First-principles data

## MgPtF6 (C2/m, #12)
r2SCAN+rVV10 results
m_e* at 6° from [101]: 1.5 m_0
electron effective mass along [010]: 6.2 m_0
m_e* at 6° from [10−1]: 18 m_0